DFT results

Crystal & Case & Theory & Remark & Core-level Cu 2p3/2 binding energy (from the Fermi level, calibrated to one measured line) [eV] & Core-level Cu 2p3/2 binding-energy shift (relative to the substrate's own line) [eV] \\
\hline
bare Cu(111) surface & surface Cu atom (bonded to 9 Cu, and to Hf of the adsorbate; 0.3 Å below the adsorbate-free surface's top heavy atom) beside intact adsorbed HfBr4, coverage 1.14 per nm² & RPBE ΔSCF on r2SCAN+rVV10 geometries & its lab check passed, but had no case like this & 933.35 & 0.54 \\